First-principles data

When a surface F atom (bonded to 2 Hf, and to Ti of the adsorbate; 1.7 Å below the adsorbate-free surface's top heavy atom) beside intact adsorbed TiCl4 on amorphous HfO2 surface at a coverage of 6.7 F atoms per nm² (coverage 0.84 per nm²) is calculated with r2SCAN on r2SCAN+rVV10 geometries (remark: one small patch, and a learned potential made the glass; the surface is metastable, as it has a lower form; a bond of the surface opens), the Bader charge of F (ground state) is -0.78 e and the Bader charge of F (with the core hole, counting its charge) is -0.05 e.